First-principles data

Task: estimate the DFT (r2SCAN) result for Zn at the Σ17 (410) symmetric tilt grain boundary ([001] tilt axis) in fcc Cu (substituting for Cu 2.7 Å from the boundary plane, one solute atom per 0.79 nm²) (remark: this method missed its lab check).
Answer: segregation energy relative to a substitutional site in bulk Cu (negative = favorable segregation) -0.02 eV